Simulation summary

Compound; Space group; Theory; Crystallographic density D_x [g cm⁻³]; Energy relative to competing phases [meV per atom]; Cohesive energy E_c [eV atom⁻¹]; Density of states at the Fermi level [per eV per atom]
hexagonal Sc2BeSi3; P6/mmm, No. 191; DFT-r2SCAN; 3.23; 42; 4.89; 0.18
Li2Cd5O5; P3m1; DFT-r2SCAN; 7.03; 29; 3.20; 0.04